Calculated properties

ωB97X-D3(BJ) run on pre-abstraction complex for Zn(CH₃)₂ + Cl → Zn(CH₂)(CH₃) + HCl (gas phase), doublet finished: interatomic distance R(C-H) for the bond cleaved during the reaction = 1.09 Å, Mayer bond index of the C-H bond that the reaction cleaves = 0.97, Cl–H separation for the bond created by the reaction = 3.35 Å, Cl-H Mayer bond order (bond formed by the reaction) = 0.00
rev-vdW-DF2 run on AlH(N(CH₃)₂)* → AlH* + N(CH₃)₂* on the Al-terminated Ni₂Al₃(10-11) surface finished: Al–N distance in the transition state, breaking bond = 2.92 Å, imaginary frequency of the transition state (magnitude, rigid slab) = 146 cm⁻¹, ZPE correction to the forward barrier = -0.05 eV
r2SCAN-D4/SMD//B3LYP-D4 run on breaking of Si-C in SiH-CH₂ at a Si₄(CH₂)₆ cage corner, with H on all other corners, by HF₂⁻ in water, as a cluster model of SiC, 3 further explicit waters, etchant at 1 mol/L, direct path with no adduct (remark: this method missed its lab check) finished: Gibbs energy change ΔG for forming the prereaction complex from the separated reactants at 25 °C = 25.4 kJ mol⁻¹, TS Gibbs energy relative to the separated reactants at 25 °C (Si-F formation, Si-C rupture, H transfer) = 156.0 kJ mol⁻¹, G_rel of the product complex (25 °C, reference: infinitely separated reactants) = -52.9 kJ mol⁻¹
DD-PBE0 on HSE06 geometries run on monoclinic HfO2 in P21/c, W on Hf's site next to interstitial O, charge +1, spin 1/2, about C1 symmetry (remark: this charge is never the stable one) finished: total net spin on hafnium atoms = -0.04 electrons, total net spin on oxygen atoms = 1.04 electrons, total net spin on tungsten atoms = 0.00 electrons
G0W0@ωB97X-D3(BJ)//ωB97X-D3(BJ) run on gaseous Zn(nBu), name: butylzinc (remark: not checked against measurements) finished: binding energy of occupied level 7, counted from the highest, with levels of like energy grouped = 14.0 eV, binding energy of occupied level 8, counted from the highest, with levels of like energy grouped = 15.6 eV, binding energy of occupied level 9, counted from the highest, with levels of like energy grouped = 16.4 eV, binding energy of occupied level 10, counted from the highest, with levels of like energy grouped = 16.5 eV, binding energy of occupied level 11, counted from the highest, with levels of like energy grouped = 16.5 eV, binding energy of occupied level 12, counted from the highest, with levels of like energy grouped = 18.7 eV
r2SCAN run on substitutional Zn on an Al site near the amorphous Al₂O₃/amorphous InGa₃Zn₂O₈ interface, 2.0 Å into the amorphous Al2O3 from interface 2, at a site bonded to 4 O (remark: one site in one model; a metastable level in HSE06; the same calculation in HSE06 missed its lab check) finished: (0/-1) charge transition level above the VBM of amorphous InGa₃Zn₂O₈ = 0.72 eV
PW6B95-D3(BJ)//ωB97X-D3(BJ) run on abstraction reaction Si(OCH₃)₄ + OH → Si(OCH₂)(OCH₃)₃ + H₂O in the gas phase (remark: the same calculation in ωB97M-V missed its lab check on activation energies) finished: activation enthalpy at 298 K relative to the separated reactants on the doublet surface = -24.9 kJ mol⁻¹
rev-vdW-DF2 run on bare Mo(110), band of the C-H stretch of CH3 bonded to N (the higher in wavenumber of 2 such; 2 modes per cell) at the reacting site before the step NMe2* + H* → HNMe2 (earlier: HNMe2 dissociates at a bond to H), 1.1 nm² cell (remark: not checked against measurements) finished: IIR per cell (E ⊥ surface) = 61 km/mol
HSE06 run on near-interface V_Ge for HfO₂/SiO₂ on Si₀.₅Ge₀.₅(001) with the in-plane lattice constant of Si, 1.7 Å into the Si0.5Ge0.5 from interface 1, the upper (001) face of Si0.5Ge0.5 against SiO2, at a site bonded to 4 Si (remark: one site in one model; a nearby site is lower; a lower state of another sort isn't counted; includes a wider rearrangement of the stack; not converged with the cell's size; this method missed its lab check) finished: -1/-2 trap level above the Si₀.₅Ge₀.₅ valence band edge = 0.68 eV, (-1/-2) charge transition level below the CBM of Si₀.₅Ge₀.₅ = 0.06 eV, (-1/-2) charge transition level above the VBM of amorphous SiO₂ = 5.17 eV, EC − Et (-1/-2, a-SiO₂) = 2.30 eV, (-1/-2) charge transition level above the VBM of amorphous HfO₂ = 4.39 eV, EC − Et (-1/-2, a-HfO₂) = 1.17 eV
optB88-vdW//rev-vdW-DF2 run on reaction Ir(MeCp)(chd)* → Ir(chd)* + (MeCp)* on Ir(211) precovered with 7.7 NH per nm², 1.82 nm² cell, chd: 1,3-cyclohexadiene (remark: the same calculation in rev-vdW-DF2 missed its lab check on clean surfaces' barriers; an adsorbate's ring lies on the surface, and has nearly left its metal; the barrier may be far too high, as the path may not begin at the reactant's lowest pose) finished: forward barrier Ea,fwd, referenced to the adsorbed reactant = 0.79 eV
r2SCAN+rVV10 run on amorphous SiO₂ surface with 4.1 OH groups per nm², band of the bend of OH bonded to Si (mixed with the Si-O stretch of OH bonded to Si; the highest in wavenumber of 3 such; one mode per cell) at the reacting site after the step O-H* + O-MoCl4* → (O)2MoCl3* + HCl (earlier: MoCl5 binds at O-H and loses Cl as HCl), 1.5 nm² cell (remark: one small patch, and a learned potential made the glass; the product may have lower forms) finished: participation of the named motion in the band = 50 %
r2SCAN ΔSCF run on amorphous oxide of In and Zn in the atomic ratio 1:1, O atom (neighbours Zn at 2.01 Å (which has 4 O), Zn at 2.04 Å (4 O), In at 2.13 Å (5 O), In at 2.15 Å (5 O); 3.94 Å from the defect) at an O vacancy holding one H (charge +1; as H on metal; the missing O was bonded to 3 In; nearest metals In at 1.9 Å, In at 2.3 Å, In at 2.6 Å, Zn at 3.3 Å and Zn at 3.3 Å) (remark: not checked against measurements; a learned potential made the glass; includes a lasting rearrangement of the glass; without the cell's charged background, about 0.2 eV higher per unit of positive charge) finished: ΔEB(O 1s) with respect to the pristine-film O average = -0.20 eV